Computed values

1. hydrogen-terminated silicon (111) with one Si-H bond per top-layer atom, etch step (*Si)GeHF2 + HCl(g) → *SiH + GeHClF2(g) (HCl breaking the last Ge-Si back bond), A_cell = 1.15 nm²: r²SCAN+rVV10 zero-point energy correction to the barrier relative to the adsorbed reactant -0.08 eV, ZPE correction to the transition-state energy relative to the separated reactants -0.03 eV, zero-point energy term in the adsorption energy of the pre-reaction complex 0.04 eV, ZPVE term in ΔE_r (sep. reactants → sep. products) 0.05 eV
2. α-quartz SiO2(0001) with 9.7 F per nm², etch step (*O)SiF3 + HCl(g) → *OH + SiClF3(g) (HCl breaking the last Si-O back bond; once the site has reacted with 1 HF), 1.44 nm² cell: r²SCAN+rVV10 zero-point energy correction to the barrier relative to the adsorbed reactant -0.02 eV, ZPE correction to the transition-state energy relative to the separated reactants 0.01 eV, zero-point energy term in the adsorption energy of the pre-reaction complex 0.03 eV, ZPVE term in ΔE_r (sep. reactants → sep. products) 0.10 eV